DFT results

When wurtzite AlN with La on 25% of the cation sites, with the dopants filling adjacent basal planes in turn (stress-free, Al36La12N48 cell, lowest unconstrained path found for polarization reversal in 48 formula units) is calculated with r²SCAN+rVV10, the volume per cation at the transition state is 24.73 Å³, the lattice parameter ratio c/a of the transition-state structure is 1.714 and the calculated E_gap (at the transition state) is 1.70 eV.

When copper interstitial at the 30° Shockley partial in Si (Fd-3m) (Burgers vector 1/6⟨112⟩, line along ⟨110⟩, glide plane (111), core structure: glide set, with its core atoms paired along the line, one defect per 15.4 Å of line) is calculated with DFT (r2SCAN) (remark: this method missed its lab check), the binding energy to the dislocation in charge state +1 (positive = attractive) is 0.42 eV, the binding energy to the dislocation in charge state 0 (positive = attractive) is 0.45 eV and the binding energy to the dislocation in charge state -1 (positive = attractive) is 0.53 eV.